Calculated properties

Within HSE06+SOC, the Zn0.3125Mg0.6875S0.25Se0.75/Ge heterojunction, strained to Ge (110) is found to have a hole barrier from the first layer into the second of -2.242 eV, a calculated first layer's gap of 3.195 eV and a calculated second layer's gap of 0.716 eV.
TiAl3 (101) deposited on MnF2 (101) was studied in r²SCAN+rVV10 (remark: this method failed a lab check: work of separation), where its work of separation equals 1.16 J/m².
Within r²SCAN+rVV10 with HSE06 band edges, Al (110)/AlInAs2 (112) [zincblende (110)] (remark: this method failed a lab check: a barrier's change between two metals on one substrate) is found to have an electron barrier of 0.58 eV and a hole barrier of 0.82 eV.
P (010) deposited on SmSF (001) was studied in r²SCAN+rVV10, where its work of separation equals 0.31 J/m², its shortest distance across equals 3.41 Å and its interface dipole equals -0.21 eV.
the BeAu–Ge (100) interface was studied in r²SCAN with HSE06 band edges (remark: this method failed its lab check), where its electron barrier equals 0.70 eV and its hole barrier equals -0.05 eV.
Sn3Pt on amorphous ZrO2 was studied in r2SCAN meta-GGA (remark: a learned potential made the glass; this method failed a lab check: effective work function on HfO₂), where its effective work function equals 4.256 eV.
Within r²SCAN+rVV10, Sr (001)/graphite-structured C (0001) is found to have a spacing of 2.39 Å.
Within r²SCAN+rVV10 with HSE06 band edges, P4/nmm ThOS(001) on P213 ZrOS(100) is found to have a valence offset (film less substrate) of -0.05 eV and a conduction offset (film less substrate) of -1.68 eV.
the AuPb2–Si (111) interface was studied in r2SCAN meta-GGA, where its interface energy equals 0.62 J/m².
Within HSE06+SOC, the GaAs1−xPx (x = 0.375)/GaAs1−xPx (x = 0.25) heterojunction, strained to GaAs (001) is found to have an electron barrier from the first layer into the second of -0.061 eV, a hole barrier from the first layer into the second of -0.038 eV, a calculated first layer's gap of 1.605 eV and a calculated second layer's gap of 1.506 eV.
TiN (100)/CoCr2O4 (100) was studied in r²SCAN+rVV10 with HSE06 band edges (remark: this method failed a lab check: a barrier's change between two metals on one substrate), where its electron barrier equals 1.91 eV and its hole barrier equals 1.94 eV.
Within r2SCAN meta-GGA, the ErS–AlGaN2 (000-1) interface is found to have an interface energy of 0.63 J/m².
ZrAl3 (001) deposited on ZnSe2 (100) was studied in r²SCAN+rVV10 (remark: this method failed a lab check: work of separation), where its work of separation equals 2.09 J/m².
the AlxGa1−xN (x = 0.5)/AlxGa1−xN (x = 0.0625) heterojunction, strained to GaN (0001) was studied in HSE06+SOC, where its electron barrier from the first layer into the second equals -0.493 eV, its calculated first layer's gap equals 4.121 eV and its calculated second layer's gap equals 3.346 eV.
HfMo2 on InAlAs2(110) was studied in r²SCAN with HSE06 band edges (remark: this method failed its lab check), where its electron barrier equals 0.55 eV and its hole barrier equals 0.81 eV.
Pd (111)/BiOCl (001) was studied in r²SCAN+rVV10 (remark: this method failed a lab check: a work of adhesion's change between two substrates), where its work of separation equals 0.60 J/m², its work of adhesion (at most twice the metal's surface energy) equals 0.60 J/m² and its contact angle equals 133 degrees.
Within r2SCAN meta-GGA, the CoSi2–Si (100) interface, with Ba segregation is found to have an interface energy of 1.12 J/m².
Within r²SCAN+rVV10, Fm-3m Al(111) on I-42m Zr3GeO8(101) is found to have a shortest distance across of 1.84 Å and an interface dipole of 1.61 eV.
Within r²SCAN+rVV10 with HSE06 band edges, TaS2 (0001)/GdScO3 (001) (remark: this method failed a lab check: a barrier's change between two metals on one substrate; 4f levels left out) is found to have an electron barrier of 4.67 eV and a hole barrier of 1.61 eV.
Fm-3m ThN(100) on Pnma CsPbBr3(010) was studied in r²SCAN+rVV10 (remark: this method failed a lab check: work of separation), where its work of separation equals 1.34 J/m².
the Al host with Cr solute at T = 850 K was studied in r2SCAN meta-GGA, where its free energy of segregation to grain boundaries equals -0.016 eV, its segregation energy at the deepest site equals -0.170 eV and its volume added per dissolved atom equals -3.418 Å³.
Within r²SCAN+rVV10, AgScSe2 (10-10) deposited on GeS2 (001) is found to have a work of separation of 0.22 J/m², a shortest distance across of 3.09 Å and an interface dipole of 0.52 eV.
arsenene on GaSe was studied in HSE06 with r²SCAN's spin-orbit shift, where its calculated lower sheet's gap equals 2.983 eV and its calculated upper sheet's gap equals 2.117 eV.
Within r²SCAN+rVV10, BaCO3 (100) deposited on BeF2 (10-10) is found to have a shortest distance across of 1.60 Å and an interface dipole of -1.78 eV.